We ran PBE+D3(BJ) on cubic gallium bismuthide (No. 216) (lattice fixed to that of GaSb) and found that its bulk modulus is 66 GPa.

When trigonal ordered Ga0.5Al0.5Sb (No. 156) is calculated with AM05, the calculated smallest direct gap is 0.164 eV.

We ran Stillinger-Weber (force field) on Cd4HgS5 (I-4) and found that its elastic constant C44 is 42.90 GPa.

We ran mBJ on monoclinic lithium tellurite (No. 9) (+1% biaxial strain parallel to (100), zero out-of-plane strain) and found that its calculated smallest direct gap is 3.973 eV.

When rhombohedral AsPPbSi (No. 160) (at a pressure of 8 GPa) is calculated with rev-vdW-DF2, the volume is 20.9 Å³ per atom.

We ran PBEsol on orthorhombic ordered InAs0.75Sb0.25 (No. 38) and found that its volume is 29.8 Å³ per atom.

When SnSiGe2 (Pmm2) (at 1 GPa) is calculated with GFN1-xTB (tight binding), the lowest optical phonon at the zone centre (negative if imaginary) is 37.86 cm⁻¹.

When rhombohedral BiLuO6Sc2 (No. 155) is calculated with r2SCAN (remark: doubtful: it includes the strain energy of another functional's geometry), the formation energy is -3.10 eV per atom.